HSE06 ΔSCF on r2SCAN+rVV10 geometries gives a surface O atom (bonded to 2 Hf, and to Ta of the adsorbate; 1.0 Å below the adsorbate-free surface's top heavy atom) beside the adsorbed product of the step O-H* + Ta(NtBu)(NEt2)3 → O-Ta(NtBu)(NEt2)2* + HNEt2 on OH-terminated amorphous HfO$_{2}$ (6.7 OH nm⁻²) (coverage 0.84 × 10¹⁴ cm⁻²) (remark: its lab check passed, but had no case like this; one small patch, and a learned potential made the glass; the product may have lower forms) an O 1s core ionization energy (relative to the vacuum level of the surface with no adsorbate, calibrated using one experimental peak) of 534.61 eV and an O 1s core-level shift with respect to the substrate line of 0.26 eV.
PBE0-D3(BJ)//ωB97X-D3(BJ) gives the (EtCp)Rh(CO)2 + HCOOH gas-phase protolysis to Rh(HCOO)(CO)$_{2}$ + EtCpH (EtCpH: 1-ethylcyclopentadiene) (remark: the same calculation in ωB97M-V missed its lab check on activation energies; part of the path wasn't followed, so the barrier may be higher) a ΔH‡(298 K) relative to separated reactants on the singlet surface of 80.9 kJ mol⁻¹.
DD-PBE0 on HSE06 geometries predicts that C on O's site next to Sc on Hf's site in HfZrO4 (Pc) (polar orthorhombic phase, Hf and Zr in alternate (001) planes, charge +2, spin 1/2, on the O site with 1 Hf and 2 Zr at a mean 2.11 Å, about C1 symmetry, nucleus: O with 2 Zr at 2.12 to 2.26 Å, 1 Sc at 2.15 Å and 1 Hf at 2.20 Å, 2.68 Å from the atom with the most spin) has an isotropic part of the ¹⁷O hyperfine tensor of -9.42 MHz, an anisotropic part b of the ¹⁷O hyperfine interaction (A∥ = a$_{iso}$ + 2b) of -2.39 MHz, a ¹⁷O nuclear quadrupole coupling e²Qq/h of -1.36 MHz and a net unpaired spin inside the atomic Voronoi polyhedron of 0.017 electrons.
r2SCAN meta-GGA predicts that an added hydrogen atom in amorphous Ta$_{50}$Si$_{20}$N$_{30}$ (in one cell, at the highest saddle of the easiest endless path, with nearby atoms Si 1.74, Ta 1.89, Si 2.03 Å away, without zero-point energy) (remark: not checked against measurements; for H in metallic glasses such barriers are mostly above the measured ones; a learned potential made the glass) has an overall activation barrier per atom for permeation from H$_{2}$ in the gas phase of 0.91 eV and an activation barrier for diffusion of 1.16 eV.